{"formula": "WNi2", "sg": "Cmcm", "xc": "r2SCAN+rVV10", "enthalpy of formation [eV atom⁻¹]": 0.0}
{"formula": "LuGeS", "sg": "P4/nmm", "xc": "DFT-HSE06", "enthalpy of formation [eV atom⁻¹]": -1.4}
{"formula": "Ba3TaN3", "sg": "Cmcm", "xc": "MACE-MPA-0 (machine-learned potential)", "enthalpy of formation [eV atom⁻¹]": -0.8}
{"formula": "SrAg4", "sg": "I4/mmm", "xc": "DFT-r2SCAN", "enthalpy of formation [eV atom⁻¹]": -0.1}
{"formula": "GaSbAs2", "sg": "R-3m", "xc": "PET-MAD-S 1.6 (machine-learned potential)", "enthalpy of formation [eV atom⁻¹]": 0.0}
{"formula": "RuGeSi", "sg": "P-62m", "xc": "DFT-PBEsol", "enthalpy of formation [eV atom⁻¹]": 0.0}
{"formula": "TiCr3N4", "sg": "Pm-3m", "xc": "BEEF-vdW", "remark": "not the ground state", "enthalpy of formation [eV atom⁻¹]": -0.7}
{"formula": "Be2SnZn2S5", "sg": "Imm2", "xc": "optB88-vdW", "enthalpy of formation [eV atom⁻¹]": -0.9}
{"formula": "ordered AlP0.75As0.25", "sg": "R-3m", "xc": "DFT-HSE06", "enthalpy of formation [eV atom⁻¹]": -0.4}
{"formula": "ZrPtSSe3", "sg": "Pm", "xc": "DFT-r2SCAN", "remark": "doubtful: it includes the strain energy of another functional's geometry", "enthalpy of formation [eV atom⁻¹]": -1.0}
{"formula": "SiNbC2", "sg": "I41/amd", "xc": "DFT-PBEsol", "enthalpy of formation [eV atom⁻¹]": 0.2}
{"formula": "TaNb2Si6", "sg": "C222", "xc": "DFT-PBEsol", "enthalpy of formation [eV atom⁻¹]": -0.6}